Computed values

K4Fe4(PO4)5 (space group Cc) was studied in r2SCAN+U, where its net magnetic moment μ equals 0.00 μ_B/atom. Within r2SCAN+rVV10 shifted to the HSE06 gap, C12H12N2Te2 (space group P-1) is found to have a calculated optical absorption onset relative to Eg of 0.02 eV, a photon energy at which the direct absorption coefficient reaches 10 μm⁻¹ of 2.98 eV, a direct absorption coefficient at 589 nm of 0.00 per μm and an ideal solar cell efficiency for a 0.5 μm thick absorber with direct absorption only of 17.0 %. Within r2SCAN, Ti4PtBi2 (space group I4/mcm) is found to have a shortest Pt–Pt bond length of 2.58 angstrom, a first-neighbor distance r(Ti–Pt) of 2.69 angstrom and a first-neighbor distance r(Ti–Bi) of 2.89 angstrom. Within r2SCAN+rVV10, BaCrTe3 (space group Pbcm, No. 57) is found to have a first-neighbor distance r(Cr–Te) of 2.75 angstrom, a shortest Te–Te bond length of 3.23 angstrom and a first-neighbor distance r(Ba–Te) of 3.39 angstrom. MoSe2Te2W (space group P-3m1, No. 164) was studied in r2SCAN+rVV10, where its main component Vzz of the EFG tensor at W equals -20.3 ×10²¹ V/m², its asymmetry parameter of the electric field gradient at W equals 0.00, its main component Vzz of the EFG tensor at Mo equals -4.41 ×10²¹ V/m², its asymmetry parameter of the electric field gradient at Mo equals 0.00, its magnitude of CQ(Mo) equals 2.35 MHz and its position of the highest-frequency peak in the molybdenum NQR spectrum equals 0.705 MHz. Ca4N4Ti (space group P-1, No. 2) was studied in r2SCAN, where its hole mass 23° off the bc-plane normal equals 1.1 mₑ, its effective mass of holes at 21° to the b-axis equals 1.9 mₑ and its hole effective mass at 35° from the c* axis equals 7.5 mₑ. K3Tl4InBr8 (space group R-3m) was studied in r2SCAN+rVV10, where its number of 3p electrons per potassium atom in filled states equals 6.0, its centroid of the occupied K 3p PDOS (E_VBM = 0) equals -13.48 eV, its number of 6s electrons per thallium atom in filled states equals 2.0, its centroid of the occupied Tl 6s PDOS (E_VBM = 0) equals -4.57 eV, its number of 6p electrons per thallium atom in filled states equals 0.8 and its number of 5s electrons per indium atom in filled states equals 1.9. Au2RuF8 (space group P-1) was studied in r2SCAN+rVV10, where its average Bader charge of Au equals 1.00 e, its average Bader charge of Ru equals 2.43 e and its average Bader charge of F equals -0.55 e. Within r2SCAN+U, K2Mn3O7 (space group P-1, No. 2) is found to have an effective density of states in the valence band at 300 K of 7.3e+20 cm^-3, a ΔE to next VB (same spin) of 0.00 eV and an energy spacing ΔE between the α- and β-spin valence-band tops of 0.53 eV. Within r2SCAN+rVV10, C4H7LiO2 (space group P21/c, No. 14) is found to have a distance to the convex hull of 56 meV/atom, a cohesive energy of the solid of 4.53 eV/atom and a theoretical density of 1.28 g/cm^3. Cs2I8Zn3 (space group Cm, No. 8) was studied in r2SCAN+rVV10, where its formation energy equals -1.04 eV/atom. CdCeRbTe3 (space group Cmcm, No. 63) was studied in r2SCAN+rVV10, where its volume equals 36.9 Å³/atom. CsCu2F4 (space group I41/a, No. 88) was studied in r2SCAN, where its first-neighbor distance r(Cu–F) equals 1.96 angstrom and its first-neighbor distance r(Cs–F) equals 3.02 angstrom. PdPuO4 (space group P21/c) was studied in r2SCAN shifted to the HSE06 gap, where its long-wavelength limit of the optical refractive index n∞ equals 2.95, its high-frequency dielectric constant ε∞ equals 8.71, its refractive index at 589 nm equals 4.07, its long-wavelength birefringence equals 0.295, its Δn at 589 nm equals 1.849 and its photon energy at which the direct absorption coefficient reaches 1 μm⁻¹ equals 1.97 eV. Within r2SCAN+rVV10 shifted to the HSE06 gap, diyttrium trichloride (space group C2/m, No. 12) is found to have a calculated optical absorption onset relative to Eg of 0.12 eV, a photon energy at which the direct absorption coefficient reaches 10 μm⁻¹ of 1.42 eV, a direct absorption coefficient at 589 nm of 19 per μm and an ideal solar cell efficiency for a 0.5 μm thick absorber with direct absorption only of 29.7 %. Within r2SCAN, F6KRh (space group R-3, No. 148) is found to have an effective mass of holes in the c direction of 31 mₑ. Within r2SCAN, Cr3Mn (space group P4/mmm, No. 123) is found to have a saturation magnetisation μ_0M_s of 0.19 T and a spin polarization at EF of 40 %. GeSbTe3 (space group R3m, No. 160) was studied in r2SCAN+rVV10, where its first-neighbor distance r(Ge–Te) equals 2.80 angstrom and its first-neighbor distance r(Sb–Te) equals 2.99 angstrom. CuGa5Hf (space group P4/mmm, No. 123) was studied in r2SCAN, where its ħω_p (intraband, unscreened) equals 6.38 eV, its lowest unscreened intraband plasma energy over electric-field directions equals 5.98 eV, its lowest plasmon frequency equals 14.52 eV, its localized surface plasmon resonance quality factor −ε1/ε2 at 633 nm equals 0.39, its solar absorptance of an opaque sample equals 29 % and its visible light transmittance of a 10 nm film equals 16 %. Na2Np2Se6U (space group C2/m, No. 12) was studied in r2SCAN+rVV10, where its volume equals 28.4 Å³/atom. Within r2SCAN, Al3C3Gd (space group P63/mmc, No. 194) is found to have an average Bader charge of Gd of 1.68 e, an average Bader charge of Al of 2.33 e and an average Bader charge of C of -2.90 e. Eu2Re2O7 (space group Ima2) was studied in r2SCAN, where its calculated band gap including spin-orbit coupling equals 0.00 eV. Within r2SCAN, AgAl5Ni4 (space group P4/mmm, No. 123) is found to have a first-neighbor distance r(Ni–Al) of 2.46 angstrom and a first-neighbor distance r(Ag–Al) of 2.82 angstrom. La2Na3PuTe6 (space group C2/m, No. 12) was studied in r2SCAN+rVV10, where its calculated Eg equals 0.96 eV.